Calculated properties

[DFT-PBEsol] trigonal CuAlW2O8 (space group P-3m1) (remark: doubtful): orientationally averaged effective hole mass (harmonic average) = 8.594 m_e
[DFT-PBEsol] CaAl2S4 (space group I422), -1.6% uniaxial strain along [100] (remark: doubtful): orientationally averaged effective hole mass (harmonic average) = 1.072 m_e
[mTASK] triclinic C5H12Cl2N4OZn (space group P-1), at 6 GPa (remark: doubtful): orientationally averaged effective hole mass (harmonic average) = 3.279 m_e
[DFT-PBEsol] BeGa2SiN4 (space group I-42m): orientationally averaged effective hole mass (harmonic average) = 0.546 m_e, VRH shear modulus G = 130.9 GPa, aggregate Young's modulus Y (VRH) = 324.1 GPa, elastic stiffness constant C11 = 311.5 GPa, elastic stiffness constant C12 = 144.4 GPa
[DFT-r2SCAN] rhombohedral KLi2LaCl6 (space group R3) (remark: doubtful): orientationally averaged effective hole mass (harmonic average) = 2.440 m_e
[DFT-r2SCAN] Sn3SbO4F3 (space group R3): orientationally averaged effective hole mass (harmonic average) = 2.312 m_e
[DFT (LDA)] CdZn5Se4Te2 (space group P31m), +0.8% biaxial strain in the (0001) plane: orientationally averaged effective hole mass (harmonic average) = 0.212 m_e
[PBEsol+D3] orthorhombic Cu2ZnGeS4 (space group Ama2) (remark: doubtful: the gap is so narrow that the bands may be inverted): orientationally averaged effective hole mass (harmonic average) = 0.236 m_e
[DFT-r2SCAN] trigonal NaLiZnO2 (space group P3m1), uniaxial strain ∥ [0001]: -3.6%: orientationally averaged effective hole mass (harmonic average) = 1.091 m_e, energy relative to the unstrained structure = 4.690 meV per atom, applied uniaxial stress (σ > 0 for tension) = -3.857 GPa
[WC] Ruddlesden-Popper Sr2TiO4 (space group I4/mmm): orientationally averaged effective hole mass (harmonic average) = 1.483 m_e
[DFT-r2SCAN] monoclinic C14H24Ge2 (space group C2/m) (remark: doubtful): orientationally averaged effective hole mass (harmonic average) = 2.866 m_e
[r²SCAN+D3(BJ)] C4Br4S3 (space group P-1) (remark: doubtful): orientationally averaged effective hole mass (harmonic average) = 2.918 m_e
[DFT-PBEsol] orthorhombic LiTcO4 (space group Cmcm) (remark: doubtful): orientationally averaged effective hole mass (harmonic average) = 1.486 m_e
[DFT-PBEsol] orthorhombic Al5P2AsSb2 (space group Imm2), at 6 GPa: orientationally averaged effective hole mass (harmonic average) = 0.260 m_e
[rVV10] triclinic C11H12FIN4O3 (space group P1): orientationally averaged effective hole mass (harmonic average) = 2.318 m_e
[DFT (LDA)] monoclinic Ga4Al2P3As3 (space group Pm), uniaxial strain ∥ [100]: +1.2%: orientationally averaged effective hole mass (harmonic average) = 0.165 m_e
[DFT-PBEsol] AgAlSiS4 (space group I-4): orientationally averaged effective hole mass (harmonic average) = 1.329 m_e
[mTASK] orthorhombic Pb3CdSSe3 (space group Imm2), uniaxial strain ∥ [100]: -1%: orientationally averaged effective hole mass (harmonic average) = 0.249 m_e
[PBEsol+D3] K2BrI (space group P4/mmm): orientationally averaged effective hole mass (harmonic average) = 1.004 m_e, VRH shear modulus G = 8.18 GPa, aggregate Young's modulus Y (VRH) = 21.14 GPa, elastic stiffness constant C11 = 27.85 GPa, elastic stiffness constant C12 = 19.10 GPa
[DFT (LDA)] monoclinic HgCd4Te5 (space group Cm), constrained to the HgZn4Te5 lattice: orientationally averaged effective hole mass (harmonic average) = 0.145 m_e
[DFT-HSE06] K2BaSnI6 (space group R3), at 2 GPa (remark: doubtful): orientationally averaged effective hole mass (harmonic average) = 1.947 m_e
[DFT-r2SCAN] Cs2Se5 (space group C2/m) (remark: doubtful): orientationally averaged effective hole mass (harmonic average) = 0.569 m_e
[rVV10] triclinic IAtCl2 (space group P-1) (remark: doubtful: the gap is so narrow that the bands may be inverted): orientationally averaged effective hole mass (harmonic average) = 0.598 m_e
[TASK] rhombohedral CaSnO3 (space group R-3), biaxial ε∥ = -4.5%, (0001) plane (remark: doubtful): orientationally averaged effective hole mass (harmonic average) = 2.677 m_e
[DFT-r2SCAN] LiCa2AgCl6 (space group R3), at 1 GPa (remark: doubtful): orientationally averaged effective hole mass (harmonic average) = 4.002 m_e
[optB88-vdW] tetragonal LaVO4 (space group I41/amd) (remark: doubtful): orientationally averaged effective hole mass (harmonic average) = 1.582 m_e
[DFT-r2SCAN] orthorhombic In2O3 (space group Cmcm): orientationally averaged effective hole mass (harmonic average) = 2.592 m_e
[DFT-PBEsol] cubic KBaP (space group F-43m), +2.4% biaxial strain in (110), no Poisson relaxation (remark: doubtful): orientationally averaged effective hole mass (harmonic average) = 1.322 m_e
[DFT-HSE06] orthorhombic LiCN (space group Pnma), applied [001]–[010] shear of +2.4% (remark: doubtful): orientationally averaged effective hole mass (harmonic average) = 4.518 m_e
[HSE12] triclinic C26H12S8 (space group P-1) (remark: doubtful): orientationally averaged effective hole mass (harmonic average) = 1.162 m_e
[TM] triclinic Hg2SiTe4 (space group P1): orientationally averaged effective hole mass (harmonic average) = 0.586 m_e
[vdW-DF3-opt1] C7H4I2O (space group P21): orientationally averaged effective hole mass (harmonic average) = 0.964 m_e